First-principles data

compound & case & theory & remark & result \\
\hline
amorphous In-Zn oxide (In:Zn = 1:3) & H atom (neighbours Zn at 1.74 Å (which has 3 O), Zn at 1.85 Å (4 O), In at 2.13 Å (6 O); nearest O at 2.18 and 2.34 Å) with the most spin in its sphere at interstitial H (charge 0; as H on metal; nearest metals Zn at 1.7 Å, Zn at 1.9 Å, In at 2.1 Å, In at 2.7 Å and Zn at 3.1 Å) & r2SCAN & a learned potential made the glass; the structure isn't a minimum in HSE06; this form is never the stable one in HSE06 & ¹H isotropic hyperfine coupling constant 662 MHz; principal ¹H hyperfine coupling constant of least magnitude 658 MHz; intermediate-magnitude principal value of the ¹H hyperfine tensor 663 MHz; principal ¹H hyperfine coupling constant of greatest magnitude 664 MHz \\
Ga$_2$O$_3$ (amorphous) & H that isn't a hydroxyl's at an O vacancy holding one H (charge 0; with one electron trapped on metals) & LAK on r²SCAN geometries & not checked against measurements; a learned potential made the glass; such forms are almost never the stable ones; some sites may ionize in a larger cell & isotropic ¹H hyperfine coupling (mean over the 3 sites where it's bonded to 3 Ga) 82 MHz \\
amorphous oxide with a metal composition of In:Ga:Zn = 1:3:6 & H atom (neighbours Zn at 1.64 Å (which has 3 O), Zn at 1.68 Å (3 O); nearest O at 2.85 and 2.92 Å) at an O vacancy holding two H (charge +1; as two H on metals; the missing O was bonded to 4 Zn; nearest metals Zn at 1.8 Å, Zn at 2.1 Å, Zn at 2.5 Å, Zn at 2.8 Å and Ga at 3.4 Å) & HSE06 on r²SCAN geometries & a learned potential made the glass; the structure isn't a minimum in HSE06; this form is never the stable one in HSE06 & ¹H isotropic hyperfine coupling constant 5.4 MHz; principal ¹H hyperfine coupling constant of least magnitude 4.1 MHz; intermediate-magnitude principal value of the ¹H hyperfine tensor 4.5 MHz; principal ¹H hyperfine coupling constant of greatest magnitude 7.4 MHz \\
non-crystalline Ga-Zn oxide of metal composition Ga:Zn = 1:1 & H atom (neighbours Zn at 1.69 Å (which has 3 O), Zn at 1.69 Å (3 O); nearest O at 2.68 and 2.79 Å) at an O vacancy holding one H (charge 0; as H on metal; the missing O was bonded to 2 Ga and 2 Zn; nearest metals Zn at 1.9 Å, Zn at 2.0 Å, Ga at 2.4 Å, Ga at 2.4 Å and Zn at 3.1 Å) & HSE06 on r²SCAN geometries & not checked against measurements; a learned potential made the glass; this form is never the stable one in HSE06 & ¹H isotropic hyperfine coupling constant 8 MHz; principal ¹H hyperfine coupling constant of least magnitude 6.7 MHz; intermediate-magnitude principal value of the ¹H hyperfine tensor 7.2 MHz; principal ¹H hyperfine coupling constant of greatest magnitude 10.0 MHz \\
non-crystalline Ga-Zn oxide of metal composition Ga:Zn = 1:2 & H atom (neighbours Zn at 1.62 Å (which has 3 O), Zn at 1.89 Å (3 O), Zn at 2.24 Å (4 O); nearest O at 2.62 and 2.66 Å) at an O vacancy holding one H (charge 0; as H on metal; the missing O was bonded to 1 Ga and 3 Zn; nearest metals Zn at 1.7 Å, Zn at 1.9 Å, Zn at 2.3 Å, Ga at 2.7 Å and Zn at 3.3 Å) & HSE06 on r²SCAN geometries & not checked against measurements; a learned potential made the glass; this form is never the stable one in HSE06 & ¹H isotropic hyperfine coupling constant 20.1 MHz; principal ¹H hyperfine coupling constant of least magnitude 18.1 MHz; intermediate-magnitude principal value of the ¹H hyperfine tensor 18.7 MHz; principal ¹H hyperfine coupling constant of greatest magnitude 23.6 MHz \\
low-density amorphous InGaZnO$_4$ (4.75 g/cm³) & H atom (neighbours Ga at 1.61 Å (which has 3 O), Zn at 1.74 Å (3 O); nearest O at 2.77 and 2.81 Å) at an O vacancy holding one H (charge 0; as H on metal; the missing O was bonded to 1 Ga and 3 Zn; nearest metals Ga at 1.6 Å, Zn at 1.8 Å, Zn at 2.2 Å, Zn at 3.7 Å and Zn at 3.8 Å) & HSE06 on r²SCAN geometries & not checked against measurements; a learned potential made the glass; this form is never the stable one in HSE06 & ¹H isotropic hyperfine coupling constant 2 MHz; principal ¹H hyperfine coupling constant of least magnitude 0.7 MHz; intermediate-magnitude principal value of the ¹H hyperfine tensor 1.1 MHz; principal ¹H hyperfine coupling constant of greatest magnitude 4.2 MHz \\
amorphous oxide with a metal composition of In:Ga:Zn = 5:1:6 & H atom (neighbours Zn at 1.72 Å (which has 3 O), Zn at 1.79 Å (3 O); nearest O at 2.58 and 2.65 Å) with the most spin in its sphere at interstitial H (charge 0; as H on metal; nearest metals Zn at 1.7 Å, Zn at 1.8 Å, Ga at 2.9 Å, In at 3.0 Å and Zn at 3.1 Å) & r2SCAN & a learned potential made the glass; the structure isn't a minimum in HSE06; this form is never the stable one in HSE06 & ¹H isotropic hyperfine coupling constant 467 MHz; principal ¹H hyperfine coupling constant of least magnitude 466 MHz; intermediate-magnitude principal value of the ¹H hyperfine tensor 467 MHz; principal ¹H hyperfine coupling constant of greatest magnitude 468 MHz \\
amorphous In-Ga-Zn oxide (In:Ga:Zn = 2:1:3) & H atom (neighbours Zn at 1.62 Å (which has 3 O), Zn at 1.71 Å (3 O); nearest O at 2.58 and 2.71 Å) at an O vacancy holding one H (charge 0; as H on metal; the missing O was bonded to 2 In and 2 Zn; nearest metals Zn at 1.9 Å, In at 2.0 Å, Zn at 2.0 Å, In at 2.5 Å and In at 3.5 Å) & r2SCAN & not checked against measurements; a learned potential made the glass; it may ionize in a larger cell; this form is never the stable one in HSE06 & ¹H isotropic hyperfine coupling constant 70.1 MHz; principal ¹H hyperfine coupling constant of least magnitude 68.7 MHz; intermediate-magnitude principal value of the ¹H hyperfine tensor 69.4 MHz; principal ¹H hyperfine coupling constant of greatest magnitude 72.2 MHz \\
amorphous oxide with a metal composition of In:Ga:Zn = 1:3:2 & H atom (neighbours Ga at 1.71 Å (which has 3 O), In at 1.99 Å (5 O); nearest O at 2.65 and 2.70 Å) at an O vacancy holding one H (charge 0; as H on metal; the missing O was bonded to 1 In and 2 Ga; nearest metals Ga at 1.6 Å, Ga at 1.9 Å, In at 2.5 Å, Zn at 3.3 Å and In at 3.5 Å) & HSE06 on r²SCAN geometries & not checked against measurements; a learned potential made the glass; it may ionize in a larger cell; this form is never the stable one in HSE06 & ¹H isotropic hyperfine coupling constant 149 MHz; principal ¹H hyperfine coupling constant of least magnitude 141 MHz; intermediate-magnitude principal value of the ¹H hyperfine tensor 143 MHz; principal ¹H hyperfine coupling constant of greatest magnitude 164 MHz \\
amorphous In-Ga-Zn oxide (In:Ga:Zn = 1:1:2) & H atom (neighbours Zn at 1.64 Å (which has 3 O), Zn at 1.84 Å (4 O); nearest O at 2.31 and 2.56 Å) at an O vacancy holding one H (charge 0; as H on metal; the missing O was bonded to 1 In, 1 Ga and 2 Zn; nearest metals In at 2.0 Å, In at 2.0 Å, Zn at 2.1 Å, Ga at 2.6 Å and Zn at 3.3 Å) & HSE06 on r²SCAN geometries & not checked against measurements; a learned potential made the glass; it may ionize in a larger cell; this form is never the stable one in HSE06 & ¹H isotropic hyperfine coupling constant 9.7 MHz; principal ¹H hyperfine coupling constant of least magnitude 8.7 MHz; intermediate-magnitude principal value of the ¹H hyperfine tensor 9.2 MHz; principal ¹H hyperfine coupling constant of greatest magnitude 11.1 MHz \\
non-crystalline In-Zn oxide of metal composition In:Zn = 1:2 & H atom (neighbours Zn at 1.69 Å (which has 4 O), Zn at 1.80 Å (4 O); nearest O at 2.32 and 2.52 Å) at interstitial H (charge 0; as H on metal; nearest metals Zn at 1.7 Å, Zn at 1.8 Å, Zn at 2.9 Å, In at 3.1 Å and Zn at 3.2 Å) & r2SCAN & a learned potential made the glass; this form is never the stable one in HSE06 & ¹H isotropic hyperfine coupling constant 508 MHz; principal ¹H hyperfine coupling constant of least magnitude 506 MHz; intermediate-magnitude principal value of the ¹H hyperfine tensor 507 MHz; principal ¹H hyperfine coupling constant of greatest magnitude 509 MHz \\
non-crystalline In-Zn oxide of metal composition In:Zn = 1:5 & H atom (neighbours Zn at 1.67 Å (which has 4 O), Zn at 1.73 Å (4 O); nearest O at 2.18 and 2.38 Å) with the most spin in its sphere at interstitial H (charge 0; as H on metal; nearest metals Zn at 1.7 Å, Zn at 1.7 Å, Zn at 2.6 Å, Zn at 2.8 Å and Zn at 2.9 Å) & r2SCAN & a learned potential made the glass; this form is never the stable one in HSE06 & ¹H isotropic hyperfine coupling constant 671 MHz; principal ¹H hyperfine coupling constant of least magnitude 670 MHz; intermediate-magnitude principal value of the ¹H hyperfine tensor 670 MHz; principal ¹H hyperfine coupling constant of greatest magnitude 672 MHz \\
amorphous oxide with a metal composition of In:Ga:Zn = 1:4:1 & H atom (neighbours Ga at 1.62 Å (which has 3 O), Ga at 1.81 Å (4 O); nearest O at 2.55 and 2.64 Å; H at 2.25 Å) at an O vacancy holding two H (charge +1; as two H on metals; the missing O was bonded to 3 Ga and 1 Zn; nearest metals Ga at 1.8 Å, Ga at 2.0 Å, Ga at 2.4 Å, Zn at 2.5 Å and Ga at 3.5 Å) & HSE06 on r²SCAN geometries & a learned potential made the glass; the structure isn't a minimum in HSE06; this form is never the stable one in HSE06 & ¹H isotropic hyperfine coupling constant 25.9 MHz; principal ¹H hyperfine coupling constant of least magnitude 21.1 MHz; intermediate-magnitude principal value of the ¹H hyperfine tensor 22.0 MHz; principal ¹H hyperfine coupling constant of greatest magnitude 34.6 MHz \\
non-crystalline Ga-Zn oxide of metal composition Ga:Zn = 1:5 & H atom (neighbours Zn at 1.60 Å (which has 3 O), Zn at 1.86 Å (4 O); nearest O at 2.54 and 2.59 Å) at an O vacancy holding one H (charge 0; as H on metal; the missing O was bonded to 4 Zn; nearest metals Zn at 1.9 Å, Zn at 1.9 Å, Zn at 1.9 Å, Zn at 2.7 Å and Zn at 2.9 Å) & HSE06 on r²SCAN geometries & not checked against measurements; a learned potential made the glass; it may ionize in a larger cell; this form is never the stable one in HSE06 & ¹H isotropic hyperfine coupling constant 78.9 MHz; principal ¹H hyperfine coupling constant of least magnitude 73.9 MHz; intermediate-magnitude principal value of the ¹H hyperfine tensor 74.4 MHz; principal ¹H hyperfine coupling constant of greatest magnitude 88.3 MHz \\
non-crystalline In-Zn oxide of metal composition In:Zn = 5:1 & H atom (neighbours Zn at 1.85 Å (which has 4 O); nearest O at 2.18 and 2.38 Å) with the most spin in its sphere at interstitial H (charge 0; as H on metal; nearest metals Zn at 1.9 Å, Zn at 2.8 Å, Zn at 3.0 Å, In at 3.0 Å and In at 3.1 Å) & LAK on r²SCAN geometries & a learned potential made the glass; this form is never the stable one in HSE06 & ¹H isotropic hyperfine coupling constant 1115 MHz; principal ¹H hyperfine coupling constant of least magnitude 1111 MHz; intermediate-magnitude principal value of the ¹H hyperfine tensor 1116 MHz; principal ¹H hyperfine coupling constant of greatest magnitude 1117 MHz \\
amorphous In-Ga oxide (In:Ga = 1:2) & H atom (neighbours Ga at 2.04 Å (which has 4 O); nearest O at 2.29 and 2.36 Å) with the most spin in its sphere at interstitial H (charge 0; as H on metal; nearest metals Ga at 2.0 Å, Ga at 2.7 Å, Ga at 2.8 Å, Ga at 3.0 Å and Ga at 3.1 Å) & HSE06 on r²SCAN geometries & a learned potential made the glass; this form is never the stable one in HSE06 & ¹H isotropic hyperfine coupling constant 1276 MHz; principal ¹H hyperfine coupling constant of least magnitude 1270 MHz; intermediate-magnitude principal value of the ¹H hyperfine tensor 1273 MHz; principal ¹H hyperfine coupling constant of greatest magnitude 1286 MHz \\
amorphous In-Ga-Zn oxide (In:Ga:Zn = 3:2:1) & H atom (neighbours In at 2.02 Å (which has 5 O), In at 2.16 Å (5 O), In at 2.32 Å (4 O); nearest O at 2.53 and 2.81 Å) at an O vacancy holding one H (charge 0; as H on metal; the missing O was bonded to 3 In; nearest metals In at 2.0 Å, In at 2.3 Å, In at 2.5 Å, In at 3.0 Å and In at 3.5 Å) & r2SCAN & not checked against measurements; a learned potential made the glass; it may ionize in a larger cell; this form is never the stable one in HSE06 & ¹H isotropic hyperfine coupling constant 102 MHz; principal ¹H hyperfine coupling constant of least magnitude 98.0 MHz; intermediate-magnitude principal value of the ¹H hyperfine tensor 98.0 MHz; principal ¹H hyperfine coupling constant of greatest magnitude 110 MHz \\
amorphous oxide with a metal composition of In:Ga:Zn = 1:2:1 & H that isn't a hydroxyl's at interstitial H (charge 0; with a neutral H atom or a hole on O) & LAK on r²SCAN geometries & a learned potential made the glass; such forms are almost never the stable ones; some sites aren't minima in HSE06; some sites ionize in HSE06 & ¹H isotropic hyperfine coupling a$_{iso}$ averaged over 9 sites 1019 MHz; minimum isotropic ¹H hyperfine coupling constant over 9 sites 759 MHz; highest isotropic hyperfine constant a$_{iso}$ of ¹H across 9 sites 1268 MHz; site-to-site variation in the isotropic ¹H hyperfine coupling (1σ, 9 sites) 147 MHz \\
amorphous oxide with a metal composition of In:Ga:Zn = 4:1:1 & H atom (neighbours In at 1.80 Å (which has 4 O), In at 2.35 Å (4 O); nearest O at 2.66 and 2.70 Å) at an O vacancy holding one H (charge 0; as H on metal; the missing O was bonded to 3 In and 1 Ga; nearest metals In at 2.1 Å, In at 2.4 Å, Ga at 2.6 Å, In at 3.0 Å and In at 3.0 Å) & LAK on r²SCAN geometries & not checked against measurements; a learned potential made the glass; this form is never the stable one in HSE06 & ¹H isotropic hyperfine coupling constant 50.7 MHz; principal ¹H hyperfine coupling constant of least magnitude 47.9 MHz; intermediate-magnitude principal value of the ¹H hyperfine tensor 48.9 MHz; principal ¹H hyperfine coupling constant of greatest magnitude 55.3 MHz \\
non-crystalline In-Zn oxide of metal composition In:Zn = 2:1 & H atom (neighbours In at 1.87 Å (which has 5 O), In at 2.11 Å (5 O); nearest O at 2.40 and 2.50 Å) at an O vacancy holding one H (charge 0; as H on metal; the missing O was bonded to 4 In; nearest metals In at 2.0 Å, In at 2.2 Å, In at 2.2 Å, In at 2.7 Å and Zn at 3.6 Å) & LAK on r²SCAN geometries & not checked against measurements; a learned potential made the glass; it may ionize in a larger cell; this form is never the stable one in HSE06 & ¹H isotropic hyperfine coupling constant 25 MHz; principal ¹H hyperfine coupling constant of least magnitude 24.0 MHz; intermediate-magnitude principal value of the ¹H hyperfine tensor 24.4 MHz; principal ¹H hyperfine coupling constant of greatest magnitude 26.6 MHz \\
non-crystalline In-Ga oxide of metal composition In:Ga = 1:5 & H atom (neighbours Ga at 1.68 Å (which has 4 O), In at 2.00 Å (5 O); nearest O at 2.52 and 2.54 Å; H at 2.20 Å) at an O vacancy holding two H (charge +1; as two H on metals; the missing O was bonded to 1 In and 3 Ga; nearest metals Ga at 2.1 Å, Ga at 2.3 Å, In at 2.3 Å, Ga at 2.9 Å and In at 3.6 Å) & r2SCAN & a learned potential made the glass; the structure isn't a minimum in HSE06; this form is never the stable one in HSE06 & ¹H isotropic hyperfine coupling constant 74.6 MHz; principal ¹H hyperfine coupling constant of least magnitude 69.6 MHz; intermediate-magnitude principal value of the ¹H hyperfine tensor 72.2 MHz; principal ¹H hyperfine coupling constant of greatest magnitude 82.1 MHz \\
non-crystalline In-Zn oxide of metal composition In:Zn = 1:1 & H atom (neighbours Zn at 1.82 Å (which has 4 O), Zn at 1.82 Å (4 O); nearest O at 2.35 and 2.65 Å) at interstitial H (charge 0; as H on metal; nearest metals Zn at 1.8 Å, Zn at 1.8 Å, Zn at 2.9 Å, Zn at 3.1 Å and In at 3.6 Å) & LAK on r²SCAN geometries & a learned potential made the glass; this form is never the stable one in HSE06 & ¹H isotropic hyperfine coupling constant 708 MHz; principal ¹H hyperfine coupling constant of least magnitude 706 MHz; intermediate-magnitude principal value of the ¹H hyperfine tensor 708 MHz; principal ¹H hyperfine coupling constant of greatest magnitude 709 MHz \\
amorphous oxide with a metal composition of In:Ga:Zn = 2:2:1 & H atom (neighbours In at 2.27 Å (which has 4 O), In at 2.35 Å (6 O); nearest O at 2.10 and 2.27 Å) with the most spin in its sphere at interstitial H (charge 0; as H on metal; nearest metals In at 2.3 Å, Ga at 2.3 Å, In at 2.4 Å, Ga at 2.4 Å and Ga at 2.9 Å) & r2SCAN & a learned potential made the glass; this form is never the stable one in HSE06 & ¹H isotropic hyperfine coupling constant 1174 MHz; principal ¹H hyperfine coupling constant of least magnitude 1170 MHz; intermediate-magnitude principal value of the ¹H hyperfine tensor 1174 MHz; principal ¹H hyperfine coupling constant of greatest magnitude 1179 MHz \\
amorphous oxide with a metal composition of In:Ga:Zn = 5:1:3 & H atom (neighbours Zn at 1.79 Å (which has 4 O), In at 1.96 Å (5 O); nearest O at 2.33 and 2.41 Å) with the most spin in its sphere at interstitial H (charge 0; as H on metal; nearest metals Zn at 1.8 Å, In at 2.0 Å, In at 2.7 Å, Zn at 2.9 Å and Zn at 3.6 Å) & r2SCAN & a learned potential made the glass; the structure isn't a minimum in HSE06; this form is never the stable one in HSE06 & ¹H isotropic hyperfine coupling constant 719 MHz; principal ¹H hyperfine coupling constant of least magnitude 716 MHz; intermediate-magnitude principal value of the ¹H hyperfine tensor 718 MHz; principal ¹H hyperfine coupling constant of greatest magnitude 724 MHz \\